Computed values

r2SCAN+D3(BJ) predicts that C4H5N3O5 (P-1) (-1.2% biaxial strain in the (001) plane) (remark: doubtful) has a hole effective mass (harmonic mean over directions) of 3.556 m₀.
rVV10 predicts that C13H10N4Se5 (C2) (remark: doubtful: the cells may differ in a second way, such as a distortion that only some of them made, so their differences needn't come from the stated change) has a hole effective mass (harmonic mean over directions) of 1.115 m₀.
MACE-MPA-0 (machine-learned potential) predicts that Nb2Os3Co (R-3m, no. 166) has an average volume per atom of 15.2 Å³ per atom.
PET-OMat-S (machine-learned potential) gives ordered GaAs0.25Sb0.75 (I-42m, no. 121) an average volume per atom of 28.4 Å³ per atom.
PET-OMat-S (machine-learned potential) gives Ni3Al3Si (R-3m, no. 166) an average volume per atom of 13.0 Å³ per atom.
r2SCAN gives Co3Si (Pm-3m, no. 221) (ferromagnetic configuration) an electronic DOS in a window of about ±0.4 eV centered on the Fermi energy of 0.859 states/eV per atom, a spin polarization near E_F of -49.87 % and a largest local spin magnetic moment μ_spin of 1.580 Bohr magnetons.
HSE06+D3(BJ) gives Ti2VSSe5 (P3m1, no. 156) (shear strain of +3% between the [11-20] and [1-100] directions) a total magnetic moment per atom of 0.13 μ_B/atom.
PET-OMat-S (machine-learned potential) gives Mg5VO6 (C2/m, no. 12) a G_H of 110.3 GPa, a Young's modulus E in the Hill approximation of 263.4 GPa, a Poisson's ratio (Voigt–Reuss–Hill average) of 0.194, a v_L (polycrystal) of 8.770 km/s, an isotropic aggregate V_S of 5.404 km/s and a Debye temperature Θ_D from the average sound velocity of 828.5 K.